Computed values

Li3SF (Pm-3m); TDDFT on the F centre (PBE0, in an embedded cluster); band-averaged optical absorption energy of the F centre calculated with TD-DFT: 4.74 eV; position of the lowest-energy component of the F-center band from time-dependent DFT: 4.74 eV; energy splitting ΔE of the F center's optical absorption band in TDDFT: 0.00 eV
NbMo2Au2 (I4/mmm); vdW-DF-cx; magnetic moment per atom: 0.00 μB per atom
(01-15)-oriented SrLaAlGeO6 surface (R3); r²SCAN; surface energy σ: 1.31 J m-2
Zr5Pb4 (P63/mcm); r²SCAN; ΔE_f: -0.39 eV/atom
Pd3Ga (P63/mmc); r²SCAN; computed band gap: 0.00 eV
Cs2LaSb4O12Cl (R-3); HSE; computed band gap: 3.91 eV
NiCr3Ru4(BO3)8 (R-3); r2SCAN+U (remark: the magnetic order is undecided); maximum magnetic moment on an individual atom: 2.47 μB; μ_0M_s: 0.19 T; magnetic energy difference ΔE = E_other − E_FM (lowest-energy other order): -19 meV per magnetic atom
(100)-oriented Mg3Ta4O12F2 surface (P21/c); r²SCAN; surface energy σ: 1.27 J m-2
Ti2O3 (Immm), start: HSE06; DFT (HSE06); HSE06 band gap before the G0W0 quasiparticle correction: 1.58 eV
Zr6HgAl6C9Sb2 (R-3m); r2SCAN+rVV10; V/N: 14.7 Å³ per atom
Ba2ZrSe2S2 (I4/mmm); HSE; computed band gap: 1.09 eV
Mg11Ni24VO36 (Cmmm); r2SCAN+U; V/N: 9.2 Å³ per atom
Be12GeSi8B3C9N3 (P63cm); r²SCAN; theoretical density: 3.04 g/cm³; energy above the convex hull of competing phases: 193 meV atom⁻¹; E_coh per atom: 5.47 eV/atom
CaMgS2 (Fd-3m); HSE; computed band gap: 3.72 eV
Co9GeSi2 (Pmmn); r²SCAN; maximum magnetic moment on an individual atom: 1.94 μB; μ_0M_s: 1.17 T; spin polarization ratio at the Fermi energy (absolute value): 39 %
(210)-oriented Rh2SnAs surface (P21/c); r2SCAN+rVV10; surface energy σ: 1.55 J m-2